Simulation summary

When the reaction Rh(acac)(cod)* → Rh(cod)* + acac* on Rh(211) precovered with 11.2 B per nm² (1.78 nm² cell, acac: acetylacetonate, cod: 1,5-cyclooctadiene) is calculated with rev-vdW-DF2 (remark: this method missed its lab check on clean surfaces' barriers; the clean surface was searched harder than the layer; it binds differently on the clean surface), the ΔE_a,app (covered − clean), with gas-phase reference states is 0.63 eV.
When H2O2* → OOH* + H* on EtCp-precovered Ir(111) (1.9 EtCp/nm²) (surface cell area 1.61 nm²) is calculated with r²SCAN+rVV10//rev-vdW-DF2 (remark: the same calculation in rev-vdW-DF2 missed its lab check on clean surfaces' barriers; it binds differently on the clean surface; the clean surface's cell may differ in width), the ΔE_a,app (covered − clean), with gas-phase reference states is -0.27 eV.
When the reaction Ru(hfac)2(CO)2* → Ru(CF3C(O)CC(CF3)O)(hfac)(CO)2* + H* on Ru(0001) precovered with 15.7 Zn per nm² (1.59 nm² cell, hfac: hexafluoroacetylacetonate) is calculated with r²SCAN+rVV10//rev-vdW-DF2 (remark: the same calculation in rev-vdW-DF2 missed its lab check on clean surfaces' barriers; the barrier may be too high, as the path starts above the reactants' lowest state; the clean surface was searched harder than the layer; it binds differently on the clean surface), the ΔE_a,app (covered − clean), with gas-phase reference states is 4.79 eV.